## α-cristobalite SiO2(101) with 4.9 Q³ silanols/nm², surface O atom (bonded to H and Si, and to Ga of the adsorbate; donating an H bond to O; 0.2 Å below the adsorbate-free surface's top heavy atom) beside intact adsorbed GaMe3, surface concentration Γ = 0.61 nm⁻²
PBEsol ΔSCF on r²SCAN+rVV10 geometries results
remark: its lab check passed, but had no case like this
O 1s core-electron binding energy (CEBE) from the adsorbate-free substrate's vacuum level on a scale anchored to one measured line: 538.69 eV
EB(O 1s) − EB(substrate O 1s): 0.75 eV